Formula, System, Method, Remark, Result
amorphous GaZnO_x (Ga/Zn = 1/5), metal with a share of the trapped electrons at an O vacancy holding one H (charge -1; with two electrons trapped on metals), LAK ΔSCF on r2SCAN geometries, not checked against measurements; a learned potential made the glass; some sites may ionize in a larger cell; some sites aren't minima in HSE06; most sites are probably less stable than at charge +1, 1-sigma scatter of the Zn 2p core-electron binding energy shift (ΔCEBE) across 31 sites where the atom concerned is zinc 0.33 eV
amorphous InZnO_x (In/Zn = 1/5), nearest metal to an H on metal at interstitial H (charge -1), r2SCAN ΔSCF, not checked against measurements; a learned potential made the glass; some sites aren't minima in HSE06; some sites include a lasting rearrangement of the glass; most sites probably have a lower form, 1-sigma scatter of the Zn 2p core-electron binding energy shift (ΔCEBE) across 22 sites where the atom concerned is zinc 0.26 eV
"In-Ga-Zn oxide (amorphous, 2:3:1 metal atomic ratio)", metal with a share of the trapped electrons at interstitial H (charge -1; with two electrons trapped on metals), r2SCAN ΔSCF, not checked against measurements; a learned potential made the glass; some sites may ionize in a larger cell; some sites include a lasting rearrangement of the glass; most sites are probably less stable than at charge +1, 1-sigma scatter of the Zn 2p core-electron binding energy shift (ΔCEBE) across 4 sites where the atom concerned is zinc 0.40 eV